{"formula": "a-InGaZnO4 (cooling rate 270 K/ps)", "case": "Ga atom (bonded to 4 O; 3.36 Å from the defect) at interstitial H (charge +1; as a hydroxyl; nearest metals Ga at 2.3 Å, Ga at 2.5 Å, In at 3.2 Å, Ga at 3.4 Å and In at 3.5 Å)", "xc": "LAK on r²SCAN geometries", "remark": "such values missed their lab check; a learned potential made the glass; includes a lasting rearrangement of the glass", "C_Q(⁷¹Ga) [MHz]": 20.7}